Calculated properties

1. ScHfZn4 (F-43m): r2SCAN interband ε2 (3 eV) 8.0, interband ε2 (5 eV) 9.1
2. Ce2SiO4Se (Pbcm): r²SCAN+U magnetisation 0.18 T
3. Ca2Pd4As3 (I-4m2): r2SCAN mean Bader basin volume (Ca) 13.9 Å³, mean Bader basin volume (Pd) 21.8 Å³, mean Bader basin volume (As) 20.8 Å³
4. UNi4In (F-43m): r2SCAN largest spin moment within a sphere 1.76 μB
5. Np2OF8 (Immm): r²SCAN+rVV10 energy of formation -3.51 eV/atom
6. MoRu (C2/m): r2SCAN energy of formation 0.06 eV/atom
7. MgV2O4 (P1): HSE06 theoretical least direct gap 2.74 eV
8. Ti5GaAl4 (P4/mmm): r2SCAN mean Bader charge (Ti) 0.80 e, mean Bader charge (Ga) -0.97 e, mean Bader charge (Al) -0.76 e
9. La5RhAu2N (Cmc2_1): r2SCAN mean Bader charge (La) 1.41 e, mean Bader charge (Rh) -1.71 e, mean Bader charge (Au) -1.80 e, mean Bader charge (N) -1.73 e
10. Sr5As2OSe (Cmc2_1): r²SCAN+rVV10 volume 28.4 Å³/atom
11. Fr2PoSe2 (Cmc2_1): r²SCAN+rVV10 energy above hull 16 meV/atom, density 6.21 g/cm³, formation energy with spin-orbit coupling -0.896 eV/atom
12. Mn2FeAlO6 (P1): r²SCAN + SOC magnetic anisotropy constant 1.07 MJ/m³, magnetic anisotropy energy 0.22 meV per magnetic atom, magnetic anisotropy field 7.6 T, magnetic hardness parameter 3.26, bound on the energy product 25 kJ/m³, spin magnetisation 0.36 T
13. Ca2Au6Ga (P-3m1): r2SCAN bulk modulus 94 GPa
14. RbErP2Se7 (C2): r²SCAN+rVV10 shifted to the HSE06 gap (remark: 4f levels left out) theoretical onset above band gap 0.14 eV, onset of direct absorption at 10 per μm 2.89 eV, direct absorption at 589 nm 0.00 per μm, efficiency of an ideal solar cell 0.5 μm thick by direct absorption 14.1 %
15. MnNiZn2 (Fm-3m): r2SCAN reflectance (450 nm) 43 %, reflectance (550 nm) 43 %, reflectance (633 nm) 54 %, reflectance (650 nm) 56 %
16. Ba3NbO6 (P1): r2SCAN electron density of states mass 7.7 m_e, effective density of conduction states at 300 K 5.3e+20 per cm³, distance to the next conduction band of its spin 2.84 eV, distance to the conduction bottom of the other spin 2.80 eV, hole mass 4.3 m_e, hole density of states mass 5.5 m_e